DFT results

[GGA-PBEsol] cubic CInMg3 (space group Pm-3m) (remark: without LO-TO splitting): top optical phonon = 509 cm-1
[PET-OMAD-S (machine-learned potential)] trigonal Al2PSb (space group P3m1) (remark: without LO-TO splitting): top optical phonon = 399 cm-1
[GGA-PBEsol] rhombohedral sodium azide (space group R-3m), -0.8% biaxial strain in the (0001) plane (remark: without LO-TO splitting): top optical phonon = 2256 cm-1
[GGA-PBEsol] tetragonal Mo2PtTa (space group P42/mmc) (remark: without LO-TO splitting): top optical phonon = 270 cm-1
[PET-OMat-S (machine-learned potential)] cubic NaPZn (space group F-43m) (remark: without LO-TO splitting): top optical phonon = 279 cm-1
[GGA-PBEsol] Hf2CO (space group R-3m) (remark: without LO-TO splitting): top optical phonon = 674 cm-1
[MACE-MPA-0 (machine-learned potential)] InB2N2P (space group P3m1) (remark: without LO-TO splitting): top optical phonon = 1060 cm-1
[PET-OMAD-S (machine-learned potential)] hexagonal Ga2Y (space group P6/mmm), +3.6% biaxial strain in the (0001) plane (remark: without LO-TO splitting): top optical phonon = 240 cm-1
[GGA-PBEsol] scheelite-type lead tungstate (space group I41/a) (remark: without LO-TO splitting): top optical phonon = 895 cm-1; vs measured: highest zone-centre phonon 905 cm⁻¹ (scheelite, Ag W-O stretch, Raman)
[GGA-PBEsol] cubic LuSnZn (space group F-43m), on the lattice of LuAuSn (remark: without LO-TO splitting): top optical phonon = 163 cm-1
[GGA-PBEsol] tetragonal MgSe3Zn2 (space group I-4m2) (remark: without LO-TO splitting): top optical phonon = 320 cm-1
[PET-OMat-S (machine-learned potential)] hexagonal GeLiY (space group P63mc) (remark: without LO-TO splitting): top optical phonon = 449 cm-1